DFT results

[r2SCAN ΔSCF] amorphous In-Ga-Zn-O (In:Ga:Zn = 2:1:3), nearest metal to an H on metal at an O vacancy holding one H (charge +1) (remark: not checked against measurements; a learned potential made the glass; some sites include a lasting rearrangement of the glass): dispersion (1 s.d.) of indium 3d core-level shifts among the 7 such sites occupied by indium = 0.26 eV, dispersion (1 s.d.) of zinc 2p core-level shifts among the 10 such sites occupied by zinc = 0.25 eV
[r²SCAN] silicon carbide in F-43m, no. 216, in compression along [100], other stresses relaxed: d(Si–C) of the most stretched bond at compressive strain ε_c = 10% = 1.865 Å, d(Si–C) of the most stretched bond at compressive strain ε_c = 12% = 1.863 Å, d(Si–C) of the most stretched bond at compressive strain ε_c = 14% = 1.862 Å, d(Si–C) of the most stretched bond at compressive strain ε_c = 16% = 1.861 Å, d(Si–C) of the most stretched bond at compressive strain ε_c = 18% = 1.861 Å, d(Si–C) of the most stretched bond at compressive strain ε_c = 20% = 1.861 Å
[r2SCAN on HSE06 geometries] bixbyite indium(III) oxide in Ia-3, no. 206, pair made of Ga incorporated on the In sublattice and Ga incorporated on the In sublattice, charge +1, spin 1/2, on the In site with 6 O at a mean 2.18 Å and the In site with 6 O at a mean 2.19 Å, about C1 symmetry, nucleus: In with 6 O at 2.12 to 2.31 Å, 2.31 Å from the atom with the most spin (remark: the isotropic part lacks core polarization): indium-115 isotropic HFC constant = -48.4 MHz, anisotropic ¹¹⁵In hyperfine interaction constant b (A∥ = a + 2b) = -2.31 MHz
[LDA on r2SCAN+rVV10 geometries] a free-standing (101) film of 4 cation layers cut from polar orthorhombic (Pca21) ZrO2, polar axis c, with 1 × (OH⁻ added on the positive face and H⁺ added on the negative face) per 37 Å² cell (remark: not checked against measurements; the bare film is only metastable): total-energy change per pair of compensating surface charges, relative to the bare film, with H2O consumed (negative if favored) = -2.562 eV